DFT results

compound & symmetry & functional & remark & formation energy [eV/atom] \\
\hline
VTa$_{2}$N$_{3}$ & Cm, monoclinic & PET-OMAD-S (machine-learned potential) & - & -1.35 \\
LaCuGa2Al4 & P4/mmm & HSE06 & - & -0.44 \\
ordered BiSe$_{0.5}$S$_{0.5}$ & R3m, rhombohedral & GAM & - & 0.00 \\
ZnAgAsSe$_{4}$ & I$\bar{4}$, tetragonal & PBEsol & - & -0.19 \\
Zn$_{2}$Sn$_{2}$AsBi$_{3}$ & C2, monoclinic & LDA & - & 0.05 \\
CdAgNaGeSe$_{4}$ & I$\bar{4}$, tetragonal & r2SCAN+D3(BJ)-ATM & doubtful: it includes the strain energy of another functional's geometry & -0.61 \\
Au$_{4}$CuY & R3m, rhombohedral & r²SCAN & - & -0.49 \\
SnCdNa$_{2}$S$_{4}$ & I$\bar{4}$, tetragonal & r2SCAN+D3(BJ)-ATM & - & -1.01 \\
Sc3CoAl3Ge2 & P-62m & MACE-MPA-0 (machine-learned potential) & - & -0.74 \\
PdNa$_{2}$H$_{6}$ & Fm$\bar{3}$m, cubic & PET-MAD-S 1.6 (machine-learned potential) & - & -0.22 \\
CaCdSi & P4/nmm & PBEsol & - & -0.36 \\
Ta2WVC2 & Pm & PET-OMat-S (machine-learned potential) & - & -0.47 \\
YNaSeTe & R3m, rhombohedral & mBEEF & - & -1.71 \\
KBiO2 & C2/c & r²SCAN & - & -1.49 \\
CaFI & P4/nmm, tetragonal & SCAN & doubtful: it includes the strain energy of another functional's geometry & -3.12 \\
Al$_{2}$ZnPtSr & I4mm, tetragonal & PET-OMat-S (machine-learned potential) & - & -0.64 \\